Calculated properties

| formula | space group | system | functional | result |
|---|---|---|---|---|
| tetragonal Ta3Cu5 | P4/mmm, #123 | (001) plane strained biaxially by +1.6% | MACE-MPA-0 (machine-learned potential) | volume 14.4 Å³ per atom |
| trigonal TiGe2O6 | P-31m, #162 | - | DFT-PBEsol | elastic constant C13 149.6 GPa; elastic constant C33 326.5 GPa; elastic constant C44 166.9 GPa; Poisson's ratio (Hill average) 0.253; longitudinal speed of sound in a polycrystal 8.673 km/s; transverse speed of sound in a polycrystal 4.984 km/s |
| ScTaS4 | P2/m | +2.4% biaxial strain in the (100) plane, other dimensions held | HISS+SOC | calculated smallest direct gap 1.387 eV |
| orthorhombic NbCo6Ag5 | Cmmm, #65 | - | PBEsol+DMFT | calculated band gap 0.00 eV |
| rhombohedral Ir3PbB | R-3m, #166 | - | MACE-MPA-0 (machine-learned potential) | lowest optical phonon at the zone centre (negative if imaginary) 57.29 cm⁻¹ |
| Mn3AsCl2Br | Pm | -0.5% biaxial strain in the (010) plane | DFT (LDA) | net moment 2.05 μB per atom |
| rhombohedral Lu2SbBi | R-3m, #166 | - | SOGGA | volume 27.6 Å³ per atom |
| tetragonal Ba4Mg3Al | P4/mmm, #123 | - | PET-OMAD-S (machine-learned potential) | shear modulus (Hill average) 9.76 GPa; Young's modulus (Hill average) 24.87 GPa; elastic constant C11 24.76 GPa; elastic constant C12 14.27 GPa; elastic constant C13 16.12 GPa; elastic constant C33 22.66 GPa |